PdNiGe (P4/nmm)
functional: DFT-PBEsol
density of states within about 0.2 eV of the Fermi energy: 0.167 states/eV per atom

barium tungsten fluoride BaWF6 (Fm-3m, cubic)
functional: DFT (LDA)
remark: doubtful: the average over energy may be far from the value at the Fermi level itself, and can even change the other way
density of states within about 0.2 eV of the Fermi energy: 1.901 states/eV per atom

intermetallic TaAgCu2 (I4/mmm, tetragonal), at the lattice parameters of TaRuCu2
functional: HLE17
density of states within about 0.2 eV of the Fermi energy: 1.176 states/eV per atom
mean magnitude of the group velocity on the Fermi surface: 2.471 10⁵ m/s

iridium oxide IrO2 (P4_2/mnm, tetragonal), +3.38% [100]/[001] shear strain
functional: optB88-vdW
density of states within about 0.2 eV of the Fermi energy: 0.507 states/eV per atom
strain energy Es: 3.956 meV per atom
shear stress component: 3.571 GPa

barium rhodium cobalt phosphide BaRhCoP2 (I-4m2, tetragonal)
functional: DFT-HSE06
density of states within about 0.2 eV of the Fermi energy: 0.389 states/eV per atom
Hill shear modulus: 65.22 GPa
Hill Young's modulus EH: 160.9 GPa
elastic stiffness constant C11: 213.1 GPa
elastic stiffness constant C12: 73.01 GPa
elastic stiffness constant C13: 55.66 GPa

Mn2InGa (P4/mmm)
functional: r2SCAN+SOC
density of states within about 0.2 eV of the Fermi energy: 0.657 states/eV per atom
maximum local spin moment: 3.681 Bohr magnetons
maximum absolute site-resolved orbital moment m_orb: 0.010 Bohr magnetons

C2GeMo4Zn (P-6m2, hexagonal)
functional: DFT (LDA)
density of states within about 0.2 eV of the Fermi energy: 0.475 states/eV per atom

intermetallic PtCd5 (P-62m, hexagonal)
functional: MS2
density of states within about 0.2 eV of the Fermi energy: 0.290 states/eV per atom

titanium tin selenide TiSn2Se6 (P-31m, trigonal), at the lattice parameters of TiSn2S6
functional: DFT (LDA)
density of states within about 0.2 eV of the Fermi energy: 0.428 states/eV per atom

intermetallic FePdCu2 (P4mm, tetragonal), +2% uniaxial deformation along [100], cell otherwise fixed
functional: WC
density of states within about 0.2 eV of the Fermi energy: 0.611 states/eV per atom
mean magnitude of the group velocity on the Fermi surface: 4.151 10⁵ m/s
spin polarisation in the vicinity of the Fermi level: -47.53 %
maximum local spin moment: 2.881 Bohr magnetons

intermetallic RbKZn2Bi2 (P-3m1, trigonal), at the lattice parameters of RbKZn2Sb2
functional: DFT (LDA)
density of states within about 0.2 eV of the Fermi energy: 0.043 states/eV per atom

ruthenium silicide Ru2Si3 (P-3m1, trigonal)
functional: revTPSS
density of states within about 0.2 eV of the Fermi energy: 0.519 states/eV per atom

Ga5N3P2 (R3m, rhombohedral)
functional: HLE17
density of states within about 0.2 eV of the Fermi energy: 0.044 states/eV per atom

intermetallic WMnAl (I4mm, tetragonal)
functional: DFT-PBEsol
density of states within about 0.2 eV of the Fermi energy: 0.422 states/eV per atom
mean magnitude of the group velocity on the Fermi surface: 3.384 10⁵ m/s
Hill shear modulus: 122.9 GPa
Hill Young's modulus EH: 311.1 GPa
elastic stiffness constant C11: 395.8 GPa
elastic stiffness constant C12: 123.2 GPa

CHf2NTa2 (Cmmm, orthorhombic)
functional: DFT-PBEsol
density of states within about 0.2 eV of the Fermi energy: 0.415 states/eV per atom
isotropically averaged Drude plasma energy: 4.312 eV
direction-averaged resistivity scaling figure of merit (ρ0λ): 13.93 10⁻¹⁶ Ω m²

Cu2Al (Cmmm)
functional: vdW-DF-C09
density of states within about 0.2 eV of the Fermi energy: 0.240 states/eV per atom

intermetallic Hf2TaAu (P4/mmm, tetragonal)
functional: DFT-PBEsol
density of states within about 0.2 eV of the Fermi energy: 0.908 states/eV per atom
mean magnitude of the group velocity on the Fermi surface: 4.218 10⁵ m/s
isotropically averaged Drude plasma energy: 5.416 eV
ωp (basal plane): 5.762 eV
Drude ħω_p (c-axis component): 4.646 eV
direction-averaged resistivity scaling figure of merit (ρ0λ): 8.423 10⁻¹⁶ Ω m²

NiAs-type SeTi, +2% isotropic strain within the (11-20) plane
functional: DFT-PBEsol
density of states within about 0.2 eV of the Fermi energy: 0.524 states/eV per atom
strain energy Es: 9.841 meV per atom
average in-plane stress (tensile positive): 4.840 GPa

magnesium manganese silicide MgMnSi (P4/nmm, tetragonal)
functional: HSEsol
remark: not the ground state
density of states within about 0.2 eV of the Fermi energy: 0.302 states/eV per atom
spin polarisation in the vicinity of the Fermi level: 5.50 %
maximum local spin moment: 3.476 Bohr magnetons

niobium oxide NbO (Pm-3m, cubic)
functional: BEEF-vdW
density of states within about 0.2 eV of the Fermi energy: 0.394 states/eV per atom

intermetallic La2NiZn (Amm2, orthorhombic)
functional: DFT-HSE06
density of states within about 0.2 eV of the Fermi energy: 0.717 states/eV per atom
mean magnitude of the group velocity on the Fermi surface: 2.551 10⁵ m/s

titanium niobium carbide TiNb5C3 (R3, rhombohedral)
functional: r2SCAN+SOC
density of states within about 0.2 eV of the Fermi energy: 0.563 states/eV per atom

SSiTe (R-3m, rhombohedral), +1.5% isotropic strain within the (0001) plane
functional: vdW-DF3-opt2
density of states within about 0.2 eV of the Fermi energy: 0.377 states/eV per atom
strain energy Es: 4.959 meV per atom
average in-plane stress (tensile positive): 2.266 GPa

TiRuRhMg (F-43m), on the lattice of TiRuRhIn
functional: DFT-r2SCAN
density of states within about 0.2 eV of the Fermi energy: 0.613 states/eV per atom
mean magnitude of the group velocity on the Fermi surface: 4.996 10⁵ m/s
isotropically averaged Drude plasma energy: 5.400 eV
direction-averaged resistivity scaling figure of merit (ρ0λ): 9.207 10⁻¹⁶ Ω m²

CoGe2PdSi2 (R-3m, rhombohedral)
functional: rev-vdW-DF2
density of states within about 0.2 eV of the Fermi energy: 0.307 states/eV per atom

intermetallic FeNi3Al4 (P4/mmm, tetragonal), +2.4% isotropic strain within the (100) plane
functional: rev-vdW-DF2
density of states within about 0.2 eV of the Fermi energy: 0.603 states/eV per atom
strain energy Es: 10.37 meV per atom
average in-plane stress (tensile positive): 5.687 GPa

YTaAs (I4/mmm), +0.75% biaxial strain in the (001) plane
functional: HSEsol
remark: doubtful: the k-mesh, or the interpolation on it, may be too coarse
density of states within about 0.2 eV of the Fermi energy: 0.500 states/eV per atom

C2N2Nb3V (Pmm2, orthorhombic)
functional: DFT-HSE06
density of states within about 0.2 eV of the Fermi energy: 0.394 states/eV per atom

intermetallic SrCa2Zn2 (Cmmm, orthorhombic)
functional: DFT-PBEsol
density of states within about 0.2 eV of the Fermi energy: 0.911 states/eV per atom

molybdenum zirconium titanium nitride MoZr2TiN4 (Cmmm, orthorhombic)
functional: mTASK
density of states within about 0.2 eV of the Fermi energy: 0.302 states/eV per atom

cobalt nitride Co3N (P6_322, hexagonal)
functional: AM05
density of states within about 0.2 eV of the Fermi energy: 1.222 states/eV per atom
spin polarisation in the vicinity of the Fermi level: -43.50 %
maximum local spin moment: 0.843 Bohr magnetons

lithium iron lead oxide LiFePb2O6 (R3, rhombohedral)
functional: optPBE-vdW
density of states within about 0.2 eV of the Fermi energy: 0.371 states/eV per atom
spin polarisation in the vicinity of the Fermi level: -67.63 %
maximum local spin moment: 1.486 Bohr magnetons